DFT results

| Crystal | Symmetry | Functional | Result |
|---|---|---|---|
| CdClO3V | No. 62 | r2SCAN | hole effective mass along the b axis 3.6 mₑ; effective mass of holes in the c direction 6.9 mₑ; hole eff. mass (a direction) 8.0 mₑ |
| B4CrHo | No. 55 | r2SCAN | smallest boron–boron separation d_min 1.72 Å; shortest Cr–B bond length 2.27 Å; shortest Ho–B bond length 2.61 Å |
| NiSbSm | No. 216 | r2SCAN | ΔE(VB1–VB2) 0.00 eV |
| Al9Ca2Ni3 | No. 63 | r2SCAN | main component V_zz of the EFG tensor at Ca 0.19 ×10²¹ V/m²; EFG asymmetry (Ca) 0.61; magnitude of the Ca quadrupole coupling constant 0.186 MHz; highest ν_NQR(Ca) 0.038 MHz |